Al₃Ir₂Mg (space group Cmmm)
functional: r2SCAN
N(EF): 0.23 per eV per atom

Ni₃Pd (space group I4/mmm)
functional: r2SCAN
N(EF): 1.25 per eV per atom